Calculated properties

binary-encounter-Bethe (BEB) theory on G0W0 levels//ωB97X-D3(BJ) predicts that gaseous MoOCl4 (name: tetrachlorooxomolybdenum) (remark: not checked against measurements) has a total ionization cross section at an incident electron energy of 12 eV of 0.180 Å², a total ionization cross section at an incident electron energy of 15 eV of 2.35 Å², a total ionization cross section at an incident electron energy of 20 eV of 7.04 Å², a total ionization cross section at an incident electron energy of 30 eV of 13.2 Å², a total ionization cross section at an incident electron energy of 50 eV of 18.2 Å² and a total ionization cross section at an incident electron energy of 70 eV of 19.2 Å².
binary-encounter-Bethe (BEB) theory on G0W0 levels//ωB97X-D3(BJ) gives gaseous NbF4(NHMe) (name: tetrafluoro(methylamido)niobium) (remark: not checked against measurements) a total ionization cross section at an incident electron energy of 12 eV of 0.121 Å², a total ionization cross section at an incident electron energy of 15 eV of 0.519 Å², a total ionization cross section at an incident electron energy of 20 eV of 2.90 Å², a total ionization cross section at an incident electron energy of 30 eV of 7.18 Å², a total ionization cross section at an incident electron energy of 50 eV of 11.5 Å² and a total ionization cross section at an incident electron energy of 70 eV of 13.2 Å².
binary-encounter-Bethe (BEB) theory on G0W0 levels//ωB97X-D3(BJ) gives gaseous SnOCl2 (name: dichlorooxotin) (remark: not checked against measurements) a total ionization cross section at an incident electron energy of 12 eV of 0.206 Å², a total ionization cross section at an incident electron energy of 15 eV of 1.54 Å², a total ionization cross section at an incident electron energy of 20 eV of 4.42 Å², a total ionization cross section at an incident electron energy of 30 eV of 8.21 Å², a total ionization cross section at an incident electron energy of 50 eV of 11.2 Å² and a total ionization cross section at an incident electron energy of 70 eV of 11.8 Å².
binary-encounter-Bethe (BEB) theory on G0W0 levels//ωB97X-D3(BJ) gives gaseous CClBr3 (name: tribromochloromethane) (remark: not checked against measurements) a total ionization cross section at an incident electron energy of 12 eV of 0.709 Å², a total ionization cross section at an incident electron energy of 15 eV of 3.44 Å², a total ionization cross section at an incident electron energy of 20 eV of 7.84 Å², a total ionization cross section at an incident electron energy of 30 eV of 13.4 Å², a total ionization cross section at an incident electron energy of 50 eV of 17.3 Å² and a total ionization cross section at an incident electron energy of 70 eV of 17.7 Å².
binary-encounter-Bethe (BEB) theory on G0W0 levels//ωB97X-D3(BJ) gives gaseous SiH2FBr (name: bromofluorosilane) (remark: not checked against measurements) a total ionization cross section at an incident electron energy of 12 eV of 0.137 Å², a total ionization cross section at an incident electron energy of 15 eV of 1.12 Å², a total ionization cross section at an incident electron energy of 20 eV of 3.05 Å², a total ionization cross section at an incident electron energy of 30 eV of 5.87 Å², a total ionization cross section at an incident electron energy of 50 eV of 8.08 Å² and a total ionization cross section at an incident electron energy of 70 eV of 8.53 Å².
binary-encounter-Bethe (BEB) theory on G0W0 levels//ωB97X-D3(BJ) gives gaseous ZrCl3(OCH2CF3) (name: trichloro(2,2,2-trifluoroethoxo)zirconium) (remark: not checked against measurements) a total ionization cross section at an incident electron energy of 12 eV of 0.0316 Å², a total ionization cross section at an incident electron energy of 15 eV of 2.12 Å², a total ionization cross section at an incident electron energy of 20 eV of 6.68 Å², a total ionization cross section at an incident electron energy of 30 eV of 13.8 Å², a total ionization cross section at an incident electron energy of 50 eV of 20.3 Å² and a total ionization cross section at an incident electron energy of 70 eV of 22.2 Å².